DFT results

| Crystal | Space group | System | Functional | Shortest S-Cu interatomic distance [Å] | Displacement of S from the ideal lattice site [Å] |
|---|---|---|---|---|---|
| cubic Cu | Fm$\bar{3}$m | W-S pair (W on Cu's site and S on Cu's site), 108-site supercell, pair separation 5.02 Å, ideal site separation 5.05 Å, 1 common host neighbor | r²SCAN | 2.46 | 0.05 |